{"formula": "bond-breaking step MoCl5* → MoCl4* + chlorine adatom on molybdenum (110) with a preadsorbed C2H5 density of 3.6 nm⁻²", "case": "simulation cell of 1.12 nm² in the surface plane", "xc": "harmonic transition-state theory on rev-vdW-DF2", "remark": "this method missed its lab check on clean surfaces' barriers; only an estimate, as no saddle converged; may be too fast, as any rise to the separated fragments isn't counted; further bonds break past the saddle", "decadic logarithm of the reactive sticking coefficient at 300 °C in the absence of blocking by the layer": 0.0}
{"formula": "bond-breaking step RhCl(CO)2* → Rh(CO)2* + chlorine adatom on rhodium (111) with a preadsorbed NH density of 6.0 nm⁻²", "case": "simulation cell of 1.01 nm² in the surface plane", "xc": "harmonic transition-state theory on RPBE//rev-vdW-DF2", "remark": "the barrier may be too high, as the path starts above the reactants' lowest state; the saddle has no imaginary mode on a rigid slab; may be too fast, as any rise to the separated fragments isn't counted", "decadic logarithm of the reactive sticking coefficient at 300 °C in the absence of blocking by the layer": 0.0}
{"formula": "the reaction Ru(PhEt)(chd)* → Ru(cyclo[CH2CHCHCHCHCH])(PhEt)* + H* on Ru(0001) precovered with 1.3 PhEt per nm²", "case": "1.59 nm² cell, PhEt: ethylbenzene, chd: 1,3-cyclohexadiene", "xc": "harmonic transition-state theory on optB88-vdW//rev-vdW-DF2", "remark": "the same calculation in rev-vdW-DF2 missed its lab check on clean surfaces' barriers; any barrier to entering the layer is left out; may be too fast, as any rise to the separated fragments isn't counted", "decadic logarithm of the reactive sticking coefficient at 300 °C in the absence of blocking by the layer": 0.0}
{"formula": "surface dissociation step O2(ad) → 2 O(ad) on iridium(111) with a pre-existing oxygen coverage of 5.8 atoms per nm²", "case": "simulation cell of 1.03 nm² in the surface plane", "xc": "harmonic transition-state theory on rev-vdW-DF2", "remark": "this method missed its lab check on clean surfaces' barriers; any barrier to entering the layer is left out", "decadic logarithm of the reactive sticking coefficient at 300 °C in the absence of blocking by the layer": 0.0}